Calculations on Hf on In's site next to Li on Zn's site in InGaZnO4 (P2/m) (Ga and Zn ordered in rows, charge +1, spin 1/2, on the In site with 6 O at a mean 2.19 Å, about C1 symmetry, nucleus: Zn with 4 O at 1.93 to 1.98 Å, 2.52 Å from the atom with the most spin) with HSE06 (remark: the isotropic part lacks core polarization) yield an isotropic hyperfine coupling constant of ⁶⁷Zn of -17.5 MHz and a Zn-67 anisotropic HFCC A_dip (A∥ = A_iso + 2A_dip) of 1.92 MHz.
With r2SCAN, we obtain for an O atom (bonded to 3 In and 1 Zn at 1.97 to 2.22 Å) in amorphous InZnO_x (In/Zn = 1/1) (quenched structure 7, no defects) (remark: such values missed their lab check; a learned potential made the glass) a ¹⁷O quadrupolar coupling constant C_Q of -2.53 MHz and a quadrupole asymmetry parameter η of 0.20.
With HSE06 on r2SCAN geometries, we obtain for an O atom (bonded to 1 In and 2 Ga at 1.83 to 2.25 Å) in amorphous InGaO_x (In/Ga = 1/2) (quenched structure 4, no defects) (remark: such values missed their lab check; a learned potential made the glass) a ¹⁷O quadrupolar coupling constant C_Q of 5.40 MHz.
Calculations on the reaction CH3C(CH2)NH2* → CH3C(CH)NH2* + H* on Pt(111) with rev-vdW-DF2 (remark: this method missed its lab check) yield an E_a from the adsorbed reactant of 0.90 eV and a saddle-point energy with respect to the gaseous reactant of -1.16 eV.
Calculations on the recoil ejection of AlF from the surface of rearranged form of amorphous Al2O3 with F, then modified (O replaced by 2 F: 1.8 per nm²) (collective outward-normal kick to AlF, 1 Al-O and 3 Al-F surface bonds, Al 1.46 Å below the highest atom, 1.11 nm² cell, 0 K) with r2SCAN molecular dynamics (remark: not checked against measurements; a learned potential made the glass) yield an outward E_kin of AlF₂ after escape (estimate for 13.15 eV recoil) of 1.23 eV and an outward E_kin of AlF₂ after escape (estimate for 17.84 eV recoil) of 5.70 eV.
With optB88-vdW//rev-vdW-DF2, we obtain for O loss from WO₂* to give WO* and O* on the Si-terminated (112) facet of tetragonal-phase WSi₂ already covered by 12.1 O adatoms per nm² (surface cell area 1.24 nm²) (remark: the same calculation in rev-vdW-DF2 missed its lab check on clean surfaces' barriers; the surface itself rearranges; the layer rearranges into a higher form than its reference, and a lower one may exist; an adsorbed state may be short-lived; may include a further rebuilding of the surface; no saddle, and the path may rise further) an E_max(proposed path) − E(adsorbed reactant) of 2.13 eV.
With r2SCAN+rVV10, we obtain for perovskite NaTaO3 ((111) film at +2% biaxial strain, space group P21/c) (remark: not checked against measurements) a strain energy with respect to the stress-free structure of 35.4 meV per formula unit and a mean in-plane stress (positive for tension) of 5.2 GPa.
Calculations on an In atom (bonded to 7 O; 3.75 Å from the defect) at interstitial H (charge -1; as a hydroxyl; nearest metals Ga at 2.3 Å, In at 2.4 Å, In at 2.5 Å, In at 2.7 Å and In at 2.8 Å) in amorphous InGaO_x (In/Ga = 2/1) with r2SCAN (remark: such values missed their lab check, which had only other elements; a learned potential made the glass; it may ionize in a larger cell; metals trap two of the electrons, and in HSE06 such forms are almost never as stable as charge +1) yield a QCC C_Q for In-115 of -186 MHz and a quadrupole asymmetry parameter η of 0.45.